Simulation summary

- orthorhombic TaNS (Pmmn, orthorhombic): r2SCAN, of the electrons alone, at long wavelengths birefringence magnitude 1.148, real part of the refractive index 3.079